## amorphous HfO2 with 6.7 OH/nm², reaction O-H* + HfCp(OMe)3 → O-Hf(C5H5)(OMe)2* + MeOH (HfCp(OMe)3 = (cyclopentadienyl)trimethoxohafnium) at a full inhibitor layer of aniline (bound by aniline + OH* → C6H6N* + H2O; 4.2 per nm²), 1.19 nm² periodic slab, gas held at 10 Pa
transition-state theory on ωB97M-V//r2SCAN+rVV10 results
remark: not checked against measurements; a surface atom is drawn up, over an unknown barrier; an unconfirmed saddle; one patch of a glass that a learned potential made; with estimated vibrations
log10 of the surface reaction rate constant relative to the adsorbed state, k in s⁻¹, T = 250 °C: -15.2

## Cu (110), bare, reaction [C6H6N]* + MoCl5 → Cl* + [C6H6N]MoCl4* at a full inhibitor layer of aniline (bound by aniline → C6H6N* + ½ H2; 3.7 per nm²), 1.08 nm² periodic slab, gas held at 10 Pa
transition-state theory on optB88-vdW//r2SCAN+rVV10 results
remark: not checked against measurements; a lower path may exist; an unconfirmed saddle; each molecule is taken to wait as the bound ion; the adsorbed precursor is ionized, so this holds only at about one per cell; the product can fall back, so it assumes a further step that takes 1 s; with estimated vibrations
log10(net TOF / s⁻¹) at 250 °C, without competing reactions: -3.6
log10(net TOF / s⁻¹) at 400 °C, without competing reactions: -5.9
log10(net TOF / s⁻¹) at 550 °C, without competing reactions: -7.4

## clean (100) surface of TiN, reaction [C7H6O]* + Ru(tmm)(CO)3 → [C7H6O]Ru(tmm)(CO)2* + CO (Ru(tmm)(CO)3 = tricarbonyl(trimethylenemethane)ruthenium) at a full inhibitor layer of benzaldehyde (bound by benzaldehyde → benzaldehyde*; 2.2 per nm²), 1.78 nm² periodic slab, gas held at 10 Pa
transition-state theory on optB88-vdW//r2SCAN+rVV10 results
remark: not checked against measurements; a higher saddle may lie on the way; an unconfirmed saddle; its electronic state is in doubt; other bonds change too; with estimated vibrations
log10(net TOF / s⁻¹) at 150 °C, without competing reactions: -13.9
log10(net TOF / s⁻¹) at 250 °C, without competing reactions: -11.8
log10(net TOF / s⁻¹) at 350 °C, without competing reactions: -10.3

## bare Ru(10-10), reaction HfCl4 → HfCl3* + Cl* at a full inhibitor layer of (dimethylamino)trimethylsilane (bound by SiMe3(NMe2) → SiC5H14N* + ½ H2; 2.2 per nm²), 0.92 nm² cell, gas at 10 Pa
transition-state theory on rev-vdW-DF2//r2SCAN+rVV10 results
remark: not checked against measurements; from a constrained structure, not a true saddle; its electronic state is in doubt; r2SCAN+rVV10's magnetism here may be an artefact; the rate leaves out the wait in a deeper state, so may be far too fast; the top may be a constrained point on the way into the layer; with estimated vibrations
log10(net TOF / s⁻¹) at 150 °C, without competing reactions: 1.8
log10(net TOF / s⁻¹) at 250 °C, without competing reactions: 1.3
log10(net TOF / s⁻¹) at 350 °C, without competing reactions: 0.8

## methylated amorphous SiO2 (a model of SiOCH), with 2.8 Si-CH3 and 1.4 OH per nm², carrying the product of O-H* + Mo(NMe2)4 → O-Mo(NMe2)3* + HNMe2, H2 adsorbed, 1.45 nm² of surface per supercell
rev-vdW-DF2//r2SCAN+rVV10 results
remark: not checked against measurements; a bond of the adsorbed molecule is much longer than in the gas; one patch of a glass that a learned potential made; the slab may have a lower form
adsorption energy of the intact molecule, negative when bound: -0.21 eV

## W (110), bare, reaction C9H13O3Si* + H2O → SiPh(OMe)3 + OH* at a full inhibitor layer of trimethoxy(phenyl)silane (bound by SiPh(OMe)3 → SiC9H13O3* + ½ H2; 1.3 per nm²), 1.48 nm² of surface per supercell
optB88-vdW//r2SCAN+rVV10 results
remark: r2SCAN+rVV10 missed its lab check on layers' densities and losses; some of the layer's molecules broke further as it was packed
ΔE, separated reactants → adsorbed products: -1.45 eV
overall reaction energy, separated reactants to separated products: 1.53 eV
energy cost of desorbing the volatile by-product: 2.99 eV

## amorphous Al2O3 with 7.2 OH/nm², reaction O-H* + InMe3 → O-InMe2* + CH4 (InMe3 = trimethylindium) at a full inhibitor layer of aniline (bound by aniline + OH* → C6H6N* + H2O; 4.5 per nm²), 1.11 nm² periodic slab, gas held at 10 Pa
transition-state theory on rev-vdW-DF2//r2SCAN+rVV10 results
remark: not checked against measurements; one patch of a glass that a learned potential made; the slab has a lower form; with estimated vibrations
log10(net TOF / s⁻¹) at 150 °C, without competing reactions: -17.8
log10(net TOF / s⁻¹) at 250 °C, without competing reactions: -15.1
log10(net TOF / s⁻¹) at 350 °C, without competing reactions: -13.1